DFT results

With r²SCAN+rVV10, we obtain for the reaction In-O + NH3 → In-NH2 + H-O of one molecule with one In-O bond in non-crystalline InGaZnO₄ (at one 2.27 Å bond picked for a low product, with the attacked In bonded to 5 O, and the leaving O to 1 Ga, 2 Zn and 1 In at angles of 90°, 95° and 118° to the bond) (remark: barely checked against measurements; a learned potential made the glass; other bonds change too; probably about 0.2 eV too low, to judge by coupled cluster on molecules; the search is unsure in glasses with a metal; includes the molecule's move from another atom, where it may react more easily; the attacked bond doesn't fully break) an activation barrier (from the molecule's lowest state beside the bond) of 1.95 eV.
Calculations on an O atom (bonded to 3 In and 1 Ga; 2.67 Å from the defect) at interstitial H (charge -1; as H on metal; nearest metals Ga at 1.6 Å, Ga at 2.7 Å, Zn at 2.7 Å, Zn at 3.0 Å and Zn at 3.3 Å) in amorphous In-Ga-Zn-O (In:Ga:Zn = 1:2:1) with LAK on r²SCAN geometries (remark: such values missed their lab check; a learned potential made the glass; usually not the lowest form at this charge) yield a quadrupole coupling C_Q of ¹⁷O of 2.75 MHz.
Calculations on polar orthorhombic (Pca21) HfO2 with Mg on 3.12% of the cation sites, compensating vacancies on 1.56% of the O sites and uncompensated vacancies on 3.12% of the O sites (stress-free, one quasi-random Hf31MgO61 cell) with r²SCAN+rVV10 (remark: not checked against measurements) yield a lattice constant a of 5.221 Å, a lattice constant b of 5.010 Å and a lattice constant c of 5.040 Å.
Calculations on the Mo_Al substitution at the CSL Σ5 (310)[001] symmetric tilt boundary in θ CuAl₂ (one impurity atom per 0.91 nm²) with RPBE (remark: not checked against measurements) yield a Rice-Wang change in the work of separation per solute atom (negative if embrittling) (solute left where the cleavage finds it) of 0.75 eV.